Simulation summary

1. rhombohedral ordered Hf<sub>0.4</sub>Zr<sub>0.4</sub>Ti<sub>0.2</sub>O<sub>2</sub> in R-3m, rhombohedral: SevenNet-l3i5 (machine-learned potential) bulk modulus 241 GPa
2. cubic rubidium hexachlorotellurate in Fm-3m, cubic: MACE-MPA-0 (machine-learned potential) bulk modulus 8 GPa
3. AuPtAl4 in Cccm: PET-OMat-S (machine-learned potential) bulk modulus 116 GPa
4. rhombohedral W<sub>3</sub>Ta<sub>3</sub>Co<sub>7</sub> in R3m, rhombohedral: PET-OMat-S (machine-learned potential) bulk modulus 234 GPa